Calculated properties

Formula; Symmetry; System; Functional; Remark; Result
FrRb3Te2; P-4m2; phosphorus-for-tellurium substitution, 1 in 8; DD-PBE0; doubtful: differences from other cells or methods may come from unequal k-meshes, smearings or other settings; largest single-site spin moment (m_max) 0.325 μ_B
Mn2Fe3(100) surface; C2/m; 17.2 Å film; PBEsol; doubtful; largest single-site spin moment (m_max) 2.647 μ_B
Ba2UNiO6; Fm-3m; -; PBEsol+SOC; -; "largest single-site spin moment (m_max) 1.445 μ_B; largest orbital moment magnitude on any atom 0.193 μ_B"
Zr6MnSn2; P-62m; neutral Mn-on-Sn antisite, 27-atom cell; r2SCAN; -; largest single-site spin moment (m_max) 4.122 μ_B
Fe4Pt5Ni(110) surface; P4/mmm; 7.6 Å film; HISS; doubtful: the cells may be in different spin or electronic states, so their differences needn't come from the stated change; largest single-site spin moment (m_max) 3.585 μ_B
HfNb2Cr2N5; R3m; -; HSEsol; -; largest single-site spin moment (m_max) 2.615 μ_B
MnBiSe2Br; -; (001) film, about 13 Å thick; r2SCAN; not the ground state; largest single-site spin moment (m_max) 4.508 μ_B
Ca2IrNiO6; C2/m; -; LDA+U; doubtful: the moment doesn't fit the electron count, so bands are partly filled on this k-mesh; largest single-site spin moment (m_max) 1.688 μ_B
α-copper(II) orthovanadate; -; antimony-for-vanadium substitution, 1 in 4; r2SCAN; -; largest single-site spin moment (m_max) 0.696 μ_B
AuCu3-type UIn3; -; silicon-for-indium substitution, 1 in 24; PBEsol; doubtful: the result may have an error that comes from the set-up or the analysis; largest single-site spin moment (m_max) 2.372 μ_B
MgVO3; Cmcm; -; r2SCAN; -; largest single-site spin moment (m_max) 0.789 μ_B
CaMnF6; Fm-3m; -; SCAN; -; largest single-site spin moment (m_max) 2.683 μ_B